DFT results

Formula	Space group	System	Functional	Remark	Result
o-HfO2	#29	pair made of a hydrogen interstitial and nitrogen on the oxygen site (H_i–N_O), defect charge -1, S = 1/2, O position (3 × Hf, d_avg = 2.10 Å), ~C1 point symmetry	DD-PBE0 on HSE06 geometries	this charge is never the stable one; the electron may be partly the host's own	spin population summed over all H atoms 0.01 electrons; spin population summed over all Hf atoms 0.64 electrons; spin population summed over all N atoms 0.00 electrons; spin population summed over all O atoms 0.36 electrons
zircon-type HfSiO4	-	pair made of a hydrogen interstitial and lanthanum on the hafnium site (H_i–La_Hf), spin-1/2 center with charge -1 and roughly C1 symmetry	PBEsol on HSE06 geometries	this charge is never the stable one	spin population summed over all H atoms 0.54 electrons; spin population summed over all Hf atoms 0.03 electrons; spin population summed over all La atoms 0.00 electrons; spin population summed over all O atoms 0.42 electrons; spin population summed over all Si atoms 0.01 electrons